Relaxed structures from a DFT study of the reaction O-SiH3* + H2Se → O-SiH2(SeH)* + H2 (co-reactant's ligand exchange; following O-H* + SiH3(NiPr2) → O-SiH3* + HNiPr2; the grafted Si is bonded to one O of the surface) on α-cristobalite SiO2(101) with 4.9 single silanols per nm²

They can include metastable forms, forms that only their symmetry keeps from distorting, and reference structures, such as a clean host or a free molecule. Many lattices were held, and may come from another functional. Learned potentials proposed many of the starting structures, and made any amorphous part.

A slab (20 H, 64 O, 1 Se and 33 Si atoms), relaxed in r2SCAN+rVV10 with the first 40 atoms held:
118
Lattice="12.8567 0 0 -2.0524 12.6918 0 0 0 25" pbc="T T F"
H 7.08 2.814 6
H 3.353 5.987 6
H -0.375 9.16 6
H 8.755 12.333 6
H 1.73 0.184 6.474
H 10.859 3.357 6.474
H 7.132 6.53 6.474
H 3.405 9.703 6.474
O 5.86 1.102 7.332
O 2.133 4.275 7.332
O 11.262 7.448 7.332
O 7.535 10.621 7.332
Si 6.589 2.542 7.355
Si 2.862 5.715 7.355
Si -0.866 8.888 7.355
Si 8.264 12.061 7.355
Si 2.254 0.295 7.843
O 9.267 0.518 7.774
Si 11.383 3.467 7.843
O 5.539 3.691 7.774
Si 7.656 6.64 7.843
O 1.812 6.864 7.774
Si 3.929 9.813 7.843
O 10.941 10.037 7.774
O 0 2.816 7.898
O 9.129 5.989 7.898
O 5.402 9.162 7.898
O 1.675 12.335 7.898
Si 5.232 0.017 8.345
O 2.383 1.84 8.29
Si 1.505 3.19 8.345
O 11.512 5.013 8.29
Si 10.634 6.363 8.345
O 7.785 8.186 8.29
Si 6.907 9.536 8.345
O 4.058 11.358 8.29
O 7.806 2.577 8.414
O 4.078 5.75 8.414
O 0.351 8.923 8.414
O 9.481 12.096 8.414
Si 9.102 1.721 8.844
O 10.41 2.669 8.867
Si 5.381 4.894 8.851
O 6.682 5.851 8.864
Si 1.65 8.064 8.855
O 2.953 9.02 8.866
Si 10.776 11.238 8.852
O -0.772 12.188 8.868
O 5.251 0.62 9.846
O 1.551 3.799 9.839
O 10.683 7.012 9.819
O 6.937 10.182 9.821
O 8.854 1.149 10.331
O 10.534 10.677 10.349
O 5.216 4.325 10.352
O 1.455 7.488 10.354
O 9.277 5.29 11.202
O 5.485 8.502 11.212
Si 4.623 0.388 11.316
O 0.147 2.109 11.281
Si 0.917 3.533 11.297
Si 10.031 6.722 11.259
Si 6.274 9.915 11.262
O 1.758 11.676 11.312
O -0.117 4.733 11.62
O 8.985 7.902 11.606
O 5.258 11.115 11.622
O 3.636 1.617 11.663
Si 9.409 1.327 11.837
O 10.868 0.652 11.948
Si 5.723 4.545 11.876
Si 1.942 7.676 11.889
Si 11.039 10.836 11.877
O -0.347 10.193 12.024
O 7.195 3.927 12.114
O 3.424 7.075 12.102
O 9.569 2.882 12.248
O 5.831 6.111 12.257
O 2.034 9.237 12.296
O -1.701 12.379 12.345
O 5.793 0.378 12.436
Si 12.375 1.078 12.36
O 2.07 3.558 12.43
Si 8.75 4.269 12.353
O 11.191 6.74 12.385
Si 4.964 7.471 12.356
O 7.443 9.908 12.382
Si 1.176 10.602 12.375
Si 8.745 9.024 12.747
O 8.387 0.57 12.832
Si 3.426 2.756 12.802
O 4.685 3.772 12.837
Si -0.354 5.864 12.754
O 0.916 6.862 12.842
O 10.021 10.021 12.846
Si 5.084 12.234 12.785
O 12.444 1.84 13.793
O 8.987 4.967 13.809
O 5.14 8.176 13.816
O 1.31 11.239 13.847
H 9.899 4.936 14.138
O -0.715 5.145 14.171
H 6.041 8.196 14.17
O 8.398 8.311 14.168
O 3.21 2.11 14.272
H -0.347 4.262 14.312
H 8.716 7.409 14.299
H 4.745 10.625 14.298
O 5.009 11.551 14.251
H 12.041 1.345 14.531
H 3.995 1.85 14.76
H 9.43 11.297 14.86
H 7.559 12.245 14.889
H -0.717 12.117 15.145
Si 0.615 11.49 15.309
Se 8.751 12.249 15.749
H 0.461 10.197 16.017
H 1.507 12.375 16.089

A slab (20 H, 64 O, 1 Se and 33 Si atoms), relaxed in r2SCAN+rVV10 with the first 40 atoms held:
118
Lattice="12.8567 0 0 -2.0524 12.6918 0 0 0 25" pbc="T T F"
H 7.08 2.814 6
H 3.353 5.987 6
H -0.375 9.16 6
H 8.755 12.333 6
H 1.73 0.184 6.474
H 10.859 3.357 6.474
H 7.132 6.53 6.474
H 3.405 9.703 6.474
O 5.86 1.102 7.332
O 2.133 4.275 7.332
O 11.262 7.448 7.332
O 7.535 10.621 7.332
Si 6.589 2.542 7.355
Si 2.862 5.715 7.355
Si -0.866 8.888 7.355
Si 8.264 12.061 7.355
Si 2.254 0.295 7.843
O 9.267 0.518 7.774
Si 11.383 3.467 7.843
O 5.539 3.691 7.774
Si 7.656 6.64 7.843
O 1.812 6.864 7.774
Si 3.929 9.813 7.843
O 10.941 10.037 7.774
O 0 2.816 7.898
O 9.129 5.989 7.898
O 5.402 9.162 7.898
O 1.675 12.335 7.898
Si 5.232 0.017 8.345
O 2.383 1.84 8.29
Si 1.505 3.19 8.345
O 11.512 5.013 8.29
Si 10.634 6.363 8.345
O 7.785 8.186 8.29
Si 6.907 9.536 8.345
O 4.058 11.358 8.29
O 7.806 2.577 8.414
O 4.078 5.75 8.414
O 0.351 8.923 8.414
O 9.481 12.096 8.414
Si 9.103 1.719 8.85
Si 5.381 4.894 8.85
Si 10.775 11.237 8.847
O 10.409 2.672 8.865
O 6.682 5.851 8.864
Si 1.651 8.065 8.855
O 2.954 9.021 8.865
O -0.773 12.187 8.869
O 5.244 0.631 9.84
O 1.545 3.802 9.839
O 10.678 7.008 9.821
O 6.94 10.185 9.82
O 8.879 1.15 10.342
O 10.527 10.65 10.332
O 5.213 4.325 10.351
O 1.461 7.5 10.358
O 9.265 5.298 11.215
O 5.48 8.512 11.207
Si 4.615 0.404 11.31
O 0.091 2.14 11.264
Si 0.896 3.544 11.292
Si 10.023 6.728 11.262
Si 6.274 9.923 11.261
O 1.748 11.691 11.303
O -0.118 4.761 11.617
O 8.982 7.912 11.607
O 5.261 11.122 11.622
O 3.624 1.63 11.66
Si 9.408 1.328 11.861
Si 5.714 4.551 11.875
Si 1.945 7.694 11.894
Si 11.044 10.825 11.851
O 10.874 0.674 12.007
O -0.344 10.174 11.999
O 7.182 3.929 12.124
O 3.425 7.092 12.117
O 5.829 6.119 12.248
O 9.557 2.888 12.265
O 2.04 9.256 12.304
O -1.669 12.379 12.265
O 5.789 0.401 12.42
Si 12.401 1.069 12.354
O 2.046 3.554 12.43
Si 8.737 4.274 12.364
O 11.183 6.754 12.39
Si 4.969 7.481 12.354
O 7.439 9.908 12.385
Si 1.167 10.613 12.357
Si 8.75 9.038 12.748
O 8.374 0.566 12.837
Si 3.409 2.766 12.8
O 4.665 3.79 12.835
Si -0.355 5.888 12.755
O 0.912 6.889 12.845
O 10.026 10.035 12.838
Si 5.066 12.239 12.785
O 12.572 1.748 13.819
O 8.965 4.977 13.82
O 5.171 8.184 13.813
O 1.256 11.282 13.823
H 9.87 4.928 14.164
O -0.714 5.175 14.175
H 6.072 8.164 14.166
O 8.423 8.323 14.174
O 4.876 11.54 14.233
O 3.206 2.125 14.275
H 8.734 7.416 14.29
H 4.893 10.576 14.265
H -0.293 4.327 14.364
H 0.128 1.184 14.494
H 4.012 1.918 14.759
H 6.178 2.201 15.08
H 11.043 10.823 15.206
H 6.154 1.482 15.283
Si 0.934 11.265 15.415
H 1.141 9.897 15.934
Se -1.185 11.937 15.932
H 1.79 12.253 16.101

A slab (20 H, 64 O, 1 Se and 33 Si atoms), relaxed in r2SCAN+rVV10 with the first 40 atoms held:
118
Lattice="12.8567 0 0 -2.0524 12.6918 0 0 0 25" pbc="T T F"
H 7.08 2.814 6
H 3.353 5.987 6
H -0.375 9.16 6
H 8.755 12.333 6
H 1.73 0.184 6.474
H 10.859 3.357 6.474
H 7.132 6.53 6.474
H 3.405 9.703 6.474
O 5.86 1.102 7.332
O 2.133 4.275 7.332
O 11.262 7.448 7.332
O 7.535 10.621 7.332
Si 6.589 2.542 7.355
Si 2.862 5.715 7.355
Si -0.866 8.888 7.355
Si 8.264 12.061 7.355
Si 2.254 0.295 7.843
O 9.267 0.518 7.774
Si 11.383 3.467 7.843
O 5.539 3.691 7.774
Si 7.656 6.64 7.843
O 1.812 6.864 7.774
Si 3.929 9.813 7.843
O 10.941 10.037 7.774
O 0 2.816 7.898
O 9.129 5.989 7.898
O 5.402 9.162 7.898
O 1.675 12.335 7.898
Si 5.232 0.017 8.345
O 2.383 1.84 8.29
Si 1.505 3.19 8.345
O 11.512 5.013 8.29
Si 10.634 6.363 8.345
O 7.785 8.186 8.29
Si 6.907 9.536 8.345
O 4.058 11.358 8.29
O 7.806 2.577 8.414
O 4.078 5.75 8.414
O 0.351 8.923 8.414
O 9.481 12.096 8.414
Si 10.776 11.238 8.849
Si 9.107 1.72 8.851
O 10.409 2.676 8.865
Si 5.381 4.894 8.851
O 6.681 5.85 8.864
Si 1.65 8.065 8.854
O 2.954 9.02 8.866
O -0.772 12.188 8.869
O 5.237 0.63 9.842
O 1.536 3.823 9.827
O 10.668 7.009 9.821
O 6.933 10.181 9.821
O 10.532 10.66 10.337
O 8.922 1.149 10.35
O 5.206 4.326 10.355
O 1.453 7.491 10.352
O 0.104 2.123 11.228
O 9.21 5.33 11.215
O 5.467 8.516 11.219
Si 4.602 0.398 11.31
Si 0.872 3.55 11.268
Si 9.996 6.748 11.258
Si 6.263 9.927 11.261
O 1.745 11.68 11.303
O -0.16 4.749 11.603
O 8.971 7.945 11.597
O 5.25 11.134 11.605
O 3.605 1.622 11.659
Si 9.413 1.361 11.88
Si 5.684 4.551 11.886
Si 1.927 7.683 11.889
Si 11.041 10.832 11.862
O -0.35 10.179 12.017
O 10.881 0.735 12.114
O 3.407 7.081 12.112
O 7.151 3.929 12.153
O 9.537 2.927 12.261
O 5.803 6.117 12.264
O 2.03 9.243 12.295
O -1.662 12.39 12.268
O 5.779 0.399 12.418
Si 12.431 1.09 12.369
O 2.022 3.568 12.402
Si 8.705 4.304 12.369
O 11.156 6.753 12.385
Si 4.946 7.484 12.363
O 7.424 9.931 12.386
Si 1.168 10.607 12.37
Si -0.387 5.879 12.743
O 8.355 0.6 12.831
Si 3.372 2.763 12.792
O 4.632 3.782 12.84
O 0.889 6.871 12.83
Si 8.735 9.06 12.751
O 10.01 10.055 12.839
Si 5.067 12.25 12.768
O -0.207 1.779 13.83
O 8.934 5.002 13.826
O 5.131 8.191 13.821
O 1.297 11.258 13.835
H 0.665 1.662 14.233
O 3.081 2.118 14.248
H 9.839 4.954 14.17
O -0.747 5.164 14.162
H 6.034 8.208 14.17
O 8.387 8.328 14.163
H 4.758 10.602 14.25
O 4.94 11.549 14.224
H -0.36 4.296 14.33
H 8.713 7.428 14.288
H 6.602 2.455 14.584
H 3.859 1.971 14.824
H -0.696 12.126 15.181
Si 0.612 11.441 15.311
H 6.347 0.612 15.551
Se 6.045 2.016 15.87
H 0.406 10.114 15.937
H 1.526 12.253 16.142

A slab (20 H, 64 O, 1 Se and 33 Si atoms), relaxed in r2SCAN+rVV10 with the first 40 atoms held:
118
Lattice="12.8567 0 0 -2.0524 12.6918 0 0 0 25" pbc="T T F"
H 7.08 2.814 6
H 3.353 5.987 6
H -0.375 9.16 6
H 8.755 12.333 6
H 1.73 0.184 6.474
H 10.859 3.357 6.474
H 7.132 6.53 6.474
H 3.405 9.703 6.474
O 5.86 1.102 7.332
O 2.133 4.275 7.332
O 11.262 7.448 7.332
O 7.535 10.621 7.332
Si 6.589 2.542 7.355
Si 2.862 5.715 7.355
Si -0.866 8.888 7.355
Si 8.264 12.061 7.355
Si 2.254 0.295 7.843
O 9.267 0.518 7.774
Si 11.383 3.467 7.843
O 5.539 3.691 7.774
Si 7.656 6.64 7.843
O 1.812 6.864 7.774
Si 3.929 9.813 7.843
O 10.941 10.037 7.774
O 0 2.816 7.898
O 9.129 5.989 7.898
O 5.402 9.162 7.898
O 1.675 12.335 7.898
Si 5.232 0.017 8.345
O 2.383 1.84 8.29
Si 1.505 3.19 8.345
O 11.512 5.013 8.29
Si 10.634 6.363 8.345
O 7.785 8.186 8.29
Si 6.907 9.536 8.345
O 4.058 11.358 8.29
O 7.806 2.577 8.414
O 4.078 5.75 8.414
O 0.351 8.923 8.414
O 9.481 12.096 8.414
Si 5.375 4.894 8.845
Si 9.106 1.72 8.854
O 10.409 2.674 8.866
O 6.683 5.842 8.868
Si 1.653 8.067 8.852
O 2.955 9.023 8.865
Si 10.776 11.237 8.851
O -0.772 12.187 8.867
O 5.261 0.637 9.839
O 1.526 3.822 9.83
O 10.683 6.98 9.835
O 6.95 10.182 9.82
O 5.134 4.319 10.335
O 10.536 10.661 10.341
O 8.911 1.159 10.357
O 1.482 7.493 10.352
O 5.548 8.46 11.208
Si 4.626 0.377 11.299
O 0.139 2.115 11.262
Si 0.89 3.551 11.286
O 9.269 5.299 11.274
Si 10.055 6.715 11.294
Si 6.304 9.892 11.263
O 1.766 11.666 11.264
O 9.021 7.911 11.623
O 5.263 11.073 11.618
O 3.623 1.587 11.667
O -0.14 4.739 11.651
Si 5.687 4.499 11.84
Si 9.412 1.335 11.887
Si 1.979 7.691 11.882
Si 11.067 10.824 11.861
O 7.15 3.833 11.97
O -0.318 10.174 11.982
O 10.887 0.717 12.085
O 3.46 7.085 12.101
O 9.509 2.885 12.339
O 5.833 6.051 12.262
O 2.081 9.253 12.288
Si 1.195 10.6 12.343
O -1.651 12.379 12.28
O 5.793 0.365 12.422
Si 12.432 1.073 12.377
O 2.072 3.576 12.391
Si 8.662 4.263 12.357
O 11.212 6.724 12.42
Si 5.009 7.44 12.354
O 7.469 9.911 12.384
O 8.373 0.531 12.835
Si 3.39 2.737 12.782
O 4.681 3.72 12.845
Si -0.307 5.882 12.798
O 0.945 6.902 12.83
Si 8.78 9.039 12.759
O 10.054 10.033 12.845
Si 5.069 12.194 12.773
O 8.763 5.014 13.797
O 5.228 8.142 13.811
O 1.286 11.279 13.797
O -0.281 1.747 13.851
H 6.138 8.131 14.145
H 0.611 1.816 14.217
O 3.061 2.113 14.246
O 8.416 8.32 14.175
O 4.873 11.501 14.223
H 12.038 4.355 14.342
O -0.415 5.226 14.27
H 8.8 7.446 14.326
H 4.941 10.539 14.271
H 8.383 4.516 14.544
H 6.04 3.068 14.598
H 3.691 1.508 14.655
H 7.675 1.777 14.821
Si 1.683 11.286 15.381
Se 6.984 2.749 15.68
H 2.624 10.19 15.698
H 2.313 12.596 15.686
H 0.448 11.147 16.185

A slab (20 H, 64 O, 1 Se and 33 Si atoms), relaxed in r2SCAN+rVV10 with the first 40 atoms held:
118
Lattice="12.8567 0 0 -2.0524 12.6918 0 0 0 25" pbc="T T F"
H 7.08 2.814 6
H 3.353 5.987 6
H -0.375 9.16 6
H 8.755 12.333 6
H 1.73 0.184 6.474
H 10.859 3.357 6.474
H 7.132 6.53 6.474
H 3.405 9.703 6.474
O 5.86 1.102 7.332
O 2.133 4.275 7.332
O 11.262 7.448 7.332
O 7.535 10.621 7.332
Si 6.589 2.542 7.355
Si 2.862 5.715 7.355
Si -0.866 8.888 7.355
Si 8.264 12.061 7.355
Si 2.254 0.295 7.843
O 9.267 0.518 7.774
Si 11.383 3.467 7.843
O 5.539 3.691 7.774
Si 7.656 6.64 7.843
O 1.812 6.864 7.774
Si 3.929 9.813 7.843
O 10.941 10.037 7.774
O 0 2.816 7.898
O 9.129 5.989 7.898
O 5.402 9.162 7.898
O 1.675 12.335 7.898
Si 5.232 0.017 8.345
O 2.383 1.84 8.29
Si 1.505 3.19 8.345
O 11.512 5.013 8.29
Si 10.634 6.363 8.345
O 7.785 8.186 8.29
Si 6.907 9.536 8.345
O 4.058 11.358 8.29
O 7.806 2.577 8.414
O 4.078 5.75 8.414
O 0.351 8.923 8.414
O 9.481 12.096 8.414
Si 1.645 8.065 8.85
Si 10.778 11.239 8.846
Si 9.107 1.72 8.855
O 10.41 2.675 8.865
Si 5.379 4.895 8.856
O 6.683 5.848 8.866
O 2.954 9.015 8.868
O -0.772 12.19 8.867
O 5.253 0.63 9.842
O 1.546 3.83 9.823
O 10.667 7.01 9.82
O 6.947 10.146 9.838
O 1.395 7.492 10.339
O 10.549 10.662 10.334
O 8.932 1.151 10.358
O 5.189 4.346 10.365
O 0.139 2.105 11.21
O 9.253 5.301 11.216
Si 4.629 0.357 11.304
Si 0.89 3.539 11.262
Si 10.017 6.729 11.264
O 5.479 8.502 11.278
Si 6.302 9.899 11.292
O 1.803 11.624 11.277
O -0.155 4.716 11.616
O 8.98 7.913 11.622
O 5.305 11.125 11.62
O 3.608 1.556 11.672
Si 11.088 10.833 11.848
Si 9.437 1.348 11.887
Si 5.684 4.534 11.898
Si 1.928 7.631 11.858
O 3.402 6.994 11.965
O -0.305 10.167 11.982
O 10.913 0.731 12.108
O 7.162 3.922 12.101
O 9.542 2.909 12.288
O 5.778 6.087 12.342
O 2.065 9.183 12.309
Si 1.216 10.56 12.349
O -1.616 12.388 12.262
O 5.796 0.364 12.424
Si 12.465 1.08 12.357
O 2.051 3.556 12.389
Si 8.707 4.289 12.366
O 11.188 6.742 12.378
Si 4.903 7.444 12.37
O 7.463 9.884 12.42
O 8.405 0.557 12.848
Si 3.381 2.723 12.774
O 4.657 3.71 12.839
Si -0.373 5.853 12.751
O 0.916 6.827 12.833
Si 8.807 9.045 12.769
O 10.055 10.069 12.825
Si 5.092 12.235 12.785
O -0.17 1.776 13.817
O 8.883 5.005 13.819
O 1.323 11.233 13.805
O 5.007 8.074 13.863
H 4.74 8.993 13.989
H 0.73 1.729 14.17
O 3.02 2.093 14.233
H 9.785 5.041 14.169
O -0.737 5.145 14.172
O 8.693 8.357 14.236
O 4.825 11.502 14.203
H -0.403 4.252 14.318
H 8.395 7.439 14.268
H 3.668 1.524 14.664
H 5.555 11.319 14.829
Si 1.671 11.209 15.4
H 7.658 9.515 15.63
H 2.608 10.113 15.731
H 2.28 12.516 15.753
H 0.412 11.046 16.162
H 5.832 9.284 16.62
Se 6.858 10.332 16.562

A slab (20 H, 64 O, 1 Se and 33 Si atoms), relaxed in r2SCAN+rVV10 with the first 40 atoms held:
118
Lattice="12.8567 0 0 -2.0524 12.6918 0 0 0 25" pbc="T T F"
H 7.08 2.814 6
H 3.353 5.987 6
H -0.375 9.16 6
H 8.755 12.333 6
H 1.73 0.184 6.474
H 10.859 3.357 6.474
H 7.132 6.53 6.474
H 3.405 9.703 6.474
O 5.86 1.102 7.332
O 2.133 4.275 7.332
O 11.262 7.448 7.332
O 7.535 10.621 7.332
Si 6.589 2.542 7.355
Si 2.862 5.715 7.355
Si -0.866 8.888 7.355
Si 8.264 12.061 7.355
Si 2.254 0.294 7.843
O 9.266 0.518 7.774
Si 11.383 3.467 7.843
O 5.539 3.691 7.774
Si 7.656 6.64 7.843
O 1.812 6.864 7.774
Si 3.929 9.813 7.843
O 10.942 10.037 7.774
O 0 2.816 7.898
O 9.129 5.989 7.898
O 5.402 9.162 7.898
O 1.675 12.335 7.898
Si 5.232 0.017 8.345
O 2.383 1.84 8.29
Si 1.505 3.19 8.345
O 11.512 5.013 8.29
Si 10.634 6.363 8.345
O 7.785 8.186 8.29
Si 6.907 9.536 8.345
O 4.058 11.358 8.29
O 7.806 2.577 8.414
O 4.078 5.75 8.414
O 0.351 8.923 8.414
O 9.48 12.096 8.414
Si 10.776 11.238 8.85
Si 9.108 1.719 8.853
O 10.408 2.676 8.866
Si 5.381 4.895 8.851
O 6.682 5.851 8.865
Si 1.652 8.066 8.853
O 2.954 9.022 8.868
O -0.773 12.188 8.869
O 5.231 0.631 9.842
O 1.532 3.823 9.828
O 10.665 7.008 9.822
O 6.937 10.188 9.817
O 1.462 7.485 10.35
O 10.529 10.657 10.336
O 8.927 1.145 10.353
O 5.209 4.329 10.355
O 0.095 2.134 11.241
O 9.208 5.333 11.223
O 5.463 8.527 11.209
Si 4.594 0.418 11.312
Si 0.865 3.56 11.269
Si 9.992 6.751 11.259
Si 6.261 9.937 11.254
O 1.722 11.711 11.322
O -0.163 4.764 11.601
O 8.965 7.949 11.596
O 5.247 11.143 11.595
O 3.611 1.653 11.657
Si 9.411 1.357 11.885
Si 5.684 4.564 11.885
Si 1.935 7.69 11.886
Si 11.043 10.833 11.859
O -0.348 10.178 12.007
O 10.879 0.739 12.135
O 3.414 7.092 12.129
O 7.146 3.935 12.164
O 9.527 2.924 12.263
O 5.812 6.132 12.253
O 2.037 9.254 12.277
O -1.662 12.391 12.26
O 5.776 0.417 12.417
Si 12.433 1.09 12.377
O 2.014 3.587 12.406
Si 8.702 4.304 12.376
O 11.152 6.764 12.388
Si 4.956 7.497 12.36
O 7.42 9.941 12.382
Si 1.164 10.611 12.371
Si -0.386 5.895 12.742
Si 8.731 9.069 12.745
O 8.352 0.591 12.834
Si 3.368 2.789 12.793
O 4.624 3.812 12.843
O 0.89 6.887 12.829
O 10.01 10.056 12.836
Si 5.054 12.252 12.761
O -0.191 1.763 13.843
O 8.936 4.997 13.834
O 5.167 8.209 13.814
O 1.275 11.233 13.849
H 0.699 1.684 14.212
H 9.841 4.948 14.177
O -0.746 5.187 14.164
H 6.074 8.195 14.156
O 8.365 8.346 14.158
H 4.879 10.572 14.238
O 4.869 11.537 14.207
O 3.076 2.15 14.252
H 8.729 7.466 14.316
H -0.318 4.347 14.367
H 6.638 2.495 14.475
H 3.855 1.963 14.809
Si 1.582 10.871 15.419
H 2.62 9.817 15.507
H 6.483 0.71 15.565
Se 6.126 2.117 15.799
H 0.337 10.391 16.063
H 2.046 12.101 16.095

A slab (18 H, 64 O, 1 Se and 33 Si atoms), relaxed in r2SCAN+rVV10 with the first 40 atoms held:
116
Lattice="12.8567 0 0 -2.0524 12.6918 0 0 0 25" pbc="T T F"
H 7.08 2.814 6
H 3.353 5.987 6
H -0.375 9.16 6
H 8.755 12.333 6
H 1.73 0.184 6.474
H 10.859 3.357 6.474
H 7.132 6.53 6.474
H 3.405 9.703 6.474
O 5.86 1.102 7.332
O 2.133 4.275 7.332
O 11.262 7.448 7.332
O 7.535 10.621 7.332
Si 6.589 2.542 7.355
Si 2.862 5.715 7.355
Si -0.866 8.888 7.355
Si 8.264 12.061 7.355
Si 2.254 0.295 7.843
O 9.267 0.518 7.774
Si 11.383 3.467 7.843
O 5.539 3.691 7.774
Si 7.656 6.64 7.843
O 1.812 6.864 7.774
Si 3.929 9.813 7.843
O 10.941 10.037 7.774
O 0 2.816 7.898
O 9.129 5.989 7.898
O 5.402 9.162 7.898
O 1.675 12.335 7.898
Si 5.232 0.017 8.345
O 2.383 1.84 8.29
Si 1.505 3.19 8.345
O 11.512 5.013 8.29
Si 10.634 6.363 8.345
O 7.785 8.186 8.29
Si 6.907 9.536 8.345
O 4.058 11.358 8.29
O 7.806 2.577 8.414
O 4.078 5.75 8.414
O 0.351 8.923 8.414
O 9.481 12.096 8.414
Si 10.775 11.237 8.849
Si 9.109 1.72 8.853
O 10.409 2.677 8.864
Si 5.379 4.893 8.856
O 6.682 5.848 8.865
Si 1.651 8.065 8.853
O 2.954 9.021 8.867
O -0.772 12.186 8.868
O 5.232 0.621 9.848
O 1.529 3.842 9.816
O 10.671 7.012 9.819
O 6.943 10.178 9.821
O 10.52 10.662 10.336
O 8.938 1.153 10.356
O 5.192 4.333 10.362
O 1.457 7.493 10.354
O 0.136 2.123 11.228
O 9.217 5.326 11.206
O 5.465 8.511 11.21
Si 4.604 0.401 11.321
Si 0.872 3.568 11.257
Si 9.994 6.747 11.253
Si 6.265 9.921 11.254
O 1.733 11.692 11.331
O -0.179 4.748 11.595
O 8.963 7.942 11.587
O 5.253 11.133 11.584
O 3.614 1.627 11.677
Si 9.423 1.366 11.889
Si 5.676 4.548 11.895
Si 1.924 7.681 11.893
Si 11.033 10.831 11.86
O -0.358 10.172 11.994
O 10.898 0.763 12.139
O 7.149 3.937 12.133
O 3.406 7.091 12.128
O 9.527 2.93 12.278
O 5.793 6.116 12.278
O 2.02 9.242 12.307
O -1.664 12.386 12.271
O 5.784 0.392 12.431
Si 12.456 1.101 12.376
O 2.041 3.629 12.367
Si 8.697 4.31 12.366
O 11.15 6.76 12.385
Si 4.948 7.488 12.364
O 7.417 9.925 12.389
Si 1.15 10.6 12.372
Si -0.396 5.878 12.739
Si 8.731 9.052 12.746
O 8.371 0.577 12.827
Si 3.355 2.782 12.789
O 0.883 6.866 12.828
O 10.004 10.048 12.836
Si 5.075 12.24 12.755
O 4.635 3.771 12.858
O -0.149 1.796 13.829
O 8.927 5.033 13.812
O 5.158 8.218 13.811
O 1.223 11.236 13.854
H 0.769 1.787 14.146
O 2.935 2.165 14.226
H 9.83 4.981 14.159
O -0.755 5.16 14.157
H 6.06 8.181 14.166
O 8.383 8.309 14.153
H 4.94 10.531 14.199
O 4.913 11.497 14.193
H -0.387 4.282 14.315
H 8.69 7.399 14.257
H 3.539 1.6 14.744
Si 1.537 10.988 15.437
H 2.443 9.83 15.581
H 3.752 12.532 15.687
H 0.266 10.794 16.164
Se 4.54 0.131 16.385

A slab (18 H, 64 O, 1 Se and 33 Si atoms), relaxed in r2SCAN+rVV10 with the first 40 atoms held:
116
Lattice="12.8567 0 0 -2.0524 12.6918 0 0 0 25" pbc="T T F"
H 7.08 2.814 6
H 3.353 5.987 6
H -0.375 9.16 6
H 8.755 12.333 6
H 1.73 0.184 6.474
H 10.859 3.357 6.474
H 7.132 6.53 6.474
H 3.405 9.703 6.474
O 5.86 1.102 7.332
O 2.133 4.275 7.332
O 11.262 7.448 7.332
O 7.535 10.621 7.332
Si 6.589 2.542 7.355
Si 2.862 5.715 7.355
Si -0.866 8.888 7.355
Si 8.264 12.061 7.355
Si 2.254 0.295 7.843
O 9.267 0.518 7.774
Si 11.383 3.467 7.843
O 5.539 3.691 7.774
Si 7.656 6.64 7.843
O 1.812 6.864 7.774
Si 3.929 9.813 7.843
O 10.941 10.037 7.774
O 0 2.816 7.898
O 9.129 5.989 7.898
O 5.402 9.162 7.898
O 1.675 12.335 7.898
Si 5.232 0.017 8.345
O 2.383 1.84 8.29
Si 1.505 3.19 8.345
O 11.512 5.013 8.29
Si 10.634 6.363 8.345
O 7.785 8.186 8.29
Si 6.907 9.536 8.345
O 4.058 11.358 8.29
O 7.806 2.577 8.414
O 4.078 5.75 8.414
O 0.351 8.923 8.414
O 9.481 12.096 8.414
Si 10.776 11.238 8.85
Si 9.108 1.72 8.854
O 10.409 2.677 8.864
Si 5.379 4.894 8.854
O 6.682 5.849 8.865
Si 1.651 8.065 8.853
O 2.953 9.022 8.867
O -0.772 12.187 8.868
O 5.231 0.625 9.844
O 1.531 3.837 9.819
O 10.67 7.012 9.819
O 6.937 10.181 9.82
O 10.53 10.663 10.339
O 8.933 1.154 10.358
O 5.193 4.33 10.357
O 1.46 7.487 10.351
O 0.12 2.133 11.231
O 9.214 5.33 11.208
O 5.451 8.528 11.215
Si 4.596 0.418 11.314
Si 0.867 3.572 11.259
Si 9.991 6.751 11.253
Si 6.257 9.935 11.256
O 1.726 11.709 11.34
O -0.178 4.76 11.59
O 8.961 7.948 11.584
O 5.251 11.151 11.589
O 3.607 1.649 11.652
Si 9.414 1.367 11.893
Si 5.676 4.556 11.889
Si 1.926 7.684 11.89
Si 11.035 10.838 11.865
O -0.355 10.186 12.017
O 10.889 0.762 12.143
O 7.146 3.941 12.136
O 3.406 7.092 12.136
O 9.523 2.933 12.277
O 5.798 6.125 12.259
O 2.026 9.248 12.288
O -1.669 12.394 12.271
O 5.776 0.424 12.421
Si 12.445 1.105 12.378
O 2.027 3.625 12.382
Si 8.695 4.313 12.367
O 11.147 6.766 12.385
Si 4.948 7.493 12.364
O 7.412 9.932 12.388
Si 1.159 10.607 12.379
Si -0.397 5.887 12.737
Si 8.727 9.059 12.743
O 8.363 0.582 12.835
Si 3.355 2.791 12.779
O 0.88 6.878 12.828
O 10 10.055 12.835
Si 5.055 12.258 12.76
O 4.626 3.79 12.85
O -0.159 1.799 13.832
O 8.925 5.035 13.814
O 5.169 8.206 13.818
O 1.255 11.217 13.872
O 8.378 8.315 14.149
H 0.756 1.774 14.154
O 2.974 2.146 14.217
H 9.83 4.983 14.16
O -0.752 5.164 14.154
H 6.074 8.168 14.163
H 4.973 10.564 14.222
O 4.83 11.519 14.189
H -0.389 4.281 14.302
H 8.691 7.407 14.255
H 3.616 1.578 14.681
H 2.777 9.857 15.391
Si 1.799 10.963 15.391
Se 4.864 0.145 16.213
H 0.648 10.677 16.272
H 3.69 0.461 17.042
